* ZrTi3Mn2 [P4/mmm, No. 123], vanadium substitutional on Mn, 1 out of 8: PBEsol ΔE_sub 1.0 eV
* MgNi4O8 [R-3m, No. 166], N_{O} center (3-fold site), 1 out of 16: PBEsol+DMFT (remark: not the ground state) highest long-lived on-site d-electron moment in the paramagnetic (PM) phase 1.813 μ_B, max. d-shell μ_inst 1.869 μ_B
* MgCdTe2 [Pmc21], (110) surface, 11.9 Å film: r2SCAN+D4 ionization potential (IP) 5.8 eV
* Mg8Pt2Bi3 [Cmmm, No. 65], V_{Pt}[0] center, supercell of 26 atoms: r²SCAN mean radial shift ⟨Δr⟩ of the defect's first neighbours (negative if inward) 0.065 angstrom, maximum atomic displacement in the host lattice 0.909 angstrom
* Ru2TaVO8 [Imm2, No. 44]: PBEsol electronic density of states near the Fermi level (within about 0.4 eV) 0.418 states/eV per atom, arithmetic mean of the Voigt and Reuss shear moduli 106.2 GPa, Young's modulus E in the Hill approximation 281.6 GPa, highest Gamma-point phonon wavenumber of the calculated cell 784.2 1/cm, ν_VRH 0.325, isotropic aggregate VP 7.411 km/s
* Sr2Pd3AlSi4 [P-4m2, No. 115], Al_{i}[0] center, 30-atom supercell, elemental reference states: r²SCAN (remark: doubtful: the cell, or its vacuum, may be too small for this result) ΔEf 1.6 eV
* Hf3Pt2Se10 [C2/m, No. 12], 2D sheet, N = 2 layers: rVV10 cleavage energy 0.4 J m⁻²
* NbRh5(100) [Cmmm, No. 65], film 5.7 angstroms in thickness: r²SCAN average nearest-neighbor distance ⟨dNN⟩ 2.639 angstrom, height difference between the highest and lowest nuclei in the film 3.754 angstrom, minimum interatomic distance 2.608 angstrom
* Ca2Zn3InGa4 [P-4m2, No. 115]: LDA electronic density of states near the Fermi level (within about 0.4 eV) 0.305 states/eV per atom
* V5Mo3(110) [P4/mmm, No. 123], film 8.5 angstroms in thickness: PBEsol electronic density of states near the Fermi level (within about 0.2 eV) 0.992 states/eV per atom
* Ti2GaSi2 [C2/m]: r²SCAN (remark: doubtful) cell length b 5.571 angstrom
* Ru2Cu7Al3 [P3m1, No. 156], Al_{Ru}[0] center (next to 4 Al, 9 Cu and 1 Ru), supercell of 36 atoms: r²SCAN electronic density of states near the Fermi level (within about 0.4 eV) 0.413 states/eV per atom
* AuAl [Pnma, No. 62], Zn_{Al} center, Zn doping level: 6.25%: HSE06 electronic density of states near the Fermi level (within about 0.4 eV) 0.206 states/eV per atom
* Mn3Ga, (10-10)-oriented film, film thickness ~9 Å: PBEsol (remark: not the ground state; doubtful: the cells may be in different spin or electronic states, so their differences needn't come from the stated change) WF 4.7 eV
* NiAu4Cu5(110) [P4/mmm, No. 123], film 6.2 angstroms in thickness: r2SCAN+rVV10 WF 5.0 eV
* Zr8Ir5RhCo2 [Cm, No. 8]: HSEsol computed band gap 0.0 eV
* SrAc2S2H4 [I4/mmm, No. 139]: HSE06 computed lowest direct band-gap energy E_dir 2.833 eV
* w-BN, Ga_{B} center, 1 out of 36: r²SCAN length of lattice vector a 2.564 angstrom, c 4.238 angstrom, average nearest-neighbor distance at the 4-coordinate dopant site 1.792 angstrom, change in average atomic volume 2.314 %
* SrV2O6 [C2/m, No. 12], K_{Sr} center, 1 out of 6: DD-PBE0 computed maximum gap around the Fermi energy 3.262 eV, total spin moment per cell 1 μ_B, highest spin magnetic moment among all atomic sites 0.242 μ_B
* CaTiO3 [R-3, No. 148]: rev-vdW-DF2 computed maximum gap around the Fermi energy 3.718 eV, computed gap between the highest occupied and lowest unoccupied levels 3.718 eV; vs expt.: CaTiO3 (Pnma): band gap = 3.49 eV
* Sc3NiIn2 [P4/mmm, No. 123]: mBEEF electronic density of states near the Fermi level (within about 0.4 eV) 0.565 states/eV per atom, spin polarisation in the vicinity of the Fermi level 10.70 %, highest spin magnetic moment among all atomic sites 0.404 μ_B
* Sr2Ag [Pnma]: PBEsol average volume per atom 36 Å3/atom
* CdZnO2(100) [Pna21, No. 33], film 8.8 angstroms in thickness: PBEsol computed lowest direct band-gap energy E_dir 0.542 eV
* Cd2HgMg2S4Se [Imm2, No. 44]: r²SCAN average distance between Hg and its 6 nearest neighbours 2.791 angstrom
* SrPdSb(11-20) [P-6m2, No. 187], film 6.8 angstroms in thickness: HISS+SOC computed band gap 0.0 eV
* Chevrel-phase Mo3Te4, Cu_{Mo} center, 1 out of 12: r2SCAN+rVV10+SOC (remark: doubtful: it includes the strain energy of another functional's geometry) ΔE_sub 1.2 eV
* MnGe(10-11) [P6/mmm, No. 191], film 10.8 angstroms in thickness: PBEsol electronic density of states near the Fermi level (within about 0.2 eV) 0.768 states/eV per atom, spin polarisation in the vicinity of the Fermi level -0.71 %, highest spin magnetic moment among all atomic sites 2.664 μ_B
* TaNb7P8 [Cmm2], neutral Nb vacancy (site 1 of 4), 32-atom cell, from the pure elements: r2SCAN+SOC (remark: doubtful: it includes the strain energy of another functional's geometry) ΔEf 4.7 eV
* KAcSeTe [R3m, No. 160], I_{Se} center, 1 out of 7: r²SCAN computed maximum gap around the Fermi energy 2.374 eV, computed gap between the highest occupied and lowest unoccupied levels 0.000 eV
* ScPt2In, (110) film, about 9 Å thick, with Mg for the outermost In: r²SCAN (remark: doubtful) electronic density of states near the Fermi level (within about 0.2 eV) 0.536 states/eV per atom
* Be2Re(10-10) [P63/mmc, No. 194], film 7.5 angstroms in thickness: HSE06 computed band gap 0.0 eV
* Rh2In9(001) [P21/c, No. 14], film 9.7 angstroms in thickness: r²SCAN specific surface energy 0.8 J m⁻²